DFT results

A cobalt substitutional on palladium (4-fold site) in trigonal Pd$_2$Si [P31m, No. 157] (on 1 of 18 sublattice sites) was studied in r²SCAN, where its substitution energy equals 0.94 eV.
A tin substitutional on phosphorus in hexagonal Cu$_3$P [P6$_3$cm, No. 185] (on 1 of 6 sublattice sites) was studied in PBEsol, where its substitution energy equals 0.97 eV.
An arsenic substitutional on molybdenum (site 1 of 2) in trigonal MoN [P31c, No. 159] (on 1 of 24 sublattice sites) was studied in AM05 (remark: doubtful: it includes the strain energy of another functional's geometry), where its substitution energy equals 4.49 eV.
Ge substituting for Si (site 3 of 3) in Ca2RhPt3Si4 [C222] (1 in 12) was studied in HSE06, where its substitution energy equals 0.40 eV.
Within PBEsol, As substituting for Te in Pd7SnP2Te2 [I4/mmm] (1 in 4) is found to have a substitution energy of 0.60 eV.
A tin substitutional on gallium (site 2 of 4) in monoclinic Sr$_3$Ga$_8$ [C2/m, No. 12] (on 1 of 24 sublattice sites) was studied in PET-MAD-S 1.6 (machine-learned potential), where its substitution energy equals -0.04 eV.
A sulfur substitutional on phosphorus in tetragonal YCo$_2$SiP [I4mm, No. 107] (on 1 of 5 sublattice sites) was studied in SevenNet-0 (machine-learned potential), where its substitution energy equals 0.54 eV.
An aluminum substitutional on zinc in tetragonal Y$_2$CuZnAs$_2$O$_2$ [P-4m2, No. 115] (on 1 of 4 sublattice sites) was studied in PET-MAD-S 1.6 (machine-learned potential), where its substitution energy equals -0.83 eV.
In substituting for Ge (site 1 of 3) in GeSiCSn [Cm] (1 in 6) was studied in HSE06, where its substitution energy equals 1.50 eV.
A platinum substitutional on palladium in a sheet of FePd$_2$O$_6$ (on 1 of 8 sublattice sites) was studied in HSE06 (remark: doubtful: it includes the strain energy of another functional's geometry), where its substitution energy equals 0.20 eV.
An indium substitutional on aluminum in hexagonal Hf$_3$Rh$_2$Al$_3$ [P-62m, No. 189] (on 1 of 9 sublattice sites) was studied in r2SCAN+SOC (remark: doubtful: it includes the strain energy of another functional's geometry), where its substitution energy equals 0.16 eV.
In substituting for Ge in GeSe2 [I-42d] (1 in 16) was studied in HSE06, where its substitution energy equals 0.70 eV.
Ga substituting for Zn (next to 7 Ag, 2 Au and 3 Zn) in Au2Ag5Zn4 [C2/m] (1 in 12) was studied in PBEsol, where its substitution energy equals 0.07 eV.
Within MS0, an iridium substitutional on titanium in tausonite (SrTiO$_3$) (on 1 of 8 sublattice sites) (remark: doubtful: it includes the strain energy of another functional's geometry) is found to have a substitution energy of 8.67 eV.
An indium substitutional on bismuth in tetragonal Ni$_5$GaBi [P4/mmm, No. 123] (on 1 of 4 sublattice sites) was studied in PBEsol, where its substitution energy equals -0.16 eV.
Within PBEsol, an iron substitutional on platinum in tetragonal PtAu$_2$ [I4/mmm, No. 139] (on 1 of 9 sublattice sites) (remark: doubtful) is found to have a substitution energy of 0.17 eV.
Within optB88-vdW, a lead substitutional on indium (site 2 of 4) in orthorhombic RhIn$_5$ [Pmma, No. 51] (on 1 of 20 sublattice sites) (remark: doubtful: it includes the strain energy of another functional's geometry) is found to have a substitution energy of 0.12 eV.
As substituting for Te in Ga4SnSb2Te [I-42m] (1 in 4) was studied in HSE06, where its substitution energy equals 0.58 eV.
A germanium substitutional on antimony in hexagonal LaAgSb [P6$_3$/mmc, No. 194] (on 1 of 12 sublattice sites) was studied in optB88-vdW (remark: doubtful: it includes the strain energy of another functional's geometry), where its substitution energy equals 0.67 eV.
Within optPBE-vdW, Ni substituting for Cu in LaYPdCu [F-43m] (1 in 8) (remark: doubtful: it includes the strain energy of another functional's geometry) is found to have a substitution energy of -0.26 eV.
Within r²SCAN, an indium substitutional on copper (site 1 of 2) in orthorhombic SrCu$_3$O$_4$ [Cmmm, No. 65] (on 1 of 12 sublattice sites) (remark: doubtful) is found to have a substitution energy of -0.25 eV.
A cobalt substitutional on nickel in hexagonal Sr$_2$NiCuSb$_2$ [P-6m2, No. 187] (on 1 of 4 sublattice sites) was studied in SevenNet-l3i5 (machine-learned potential), where its substitution energy equals 0.85 eV.
A bismuth substitutional on antimony in orthorhombic In$_3$Ga$_3$As$_5$Sb [Pmm2, No. 25] (on 1 of 4 sublattice sites) was studied in PBEsol, where its substitution energy equals 0.44 eV.
A zirconium substitutional on titanium in trigonal TiNb$_3$C$_2$As$_2$ [P3m1, No. 156] (on 1 of 4 sublattice sites) was studied in HSE06, where its substitution energy equals -0.02 eV.
A mercury substitutional on zinc (next to 2 Se and 2 Te) in orthorhombic ordered ZnS$_{0.25}$Se$_{0.5}$Te$_{0.25}$ [Amm2, No. 38] (on 1 of 16 sublattice sites) was studied in r²SCAN, where its substitution energy equals 1.44 eV.
A tantalum substitutional on nickel in B2 NiAl (on 1 of 16 sublattice sites) was studied in HSE06, where its substitution energy equals 2.96 eV.
A chlorine substitutional on oxygen in double perovskite Sr$_2$CoNbO$_6$ [Fm-3m, No. 225] (on 1 of 24 sublattice sites) was studied in HSE06 (remark: doubtful: it includes the strain energy of another functional's geometry), where its substitution energy equals 2.53 eV.
Pt substituting for Rh (next to 11 Nb and 3 Rh) in Nb13Rh3 [Amm2] (1 in 6) was studied in r²SCAN, where its substitution energy equals -0.40 eV.
Within PBEsol, a gold substitutional on germanium in cubic Mn$_3$Ge [Pm-3m, No. 221] (on 1 of 8 sublattice sites) is found to have a substitution energy of 1.51 eV.
Mg substituting for Al (next to 4 As) in In3Al2As4Sb [C2] (1 in 6) was studied in r²SCAN, where its substitution energy equals 0.31 eV.
A ruthenium substitutional on copper in cubic NbIrCu$_4$ [F-43m, No. 216] (on 1 of 16 sublattice sites) was studied in PET-OMat-S (machine-learned potential), where its substitution energy equals 1.03 eV.
Pt substituting for Ti (site 2 of 2) in γ-Ti3O5 [C2/c] (1 in 12) was studied in HSE06 (remark: doubtful: it includes the strain energy of another functional's geometry), where its substitution energy equals 5.75 eV.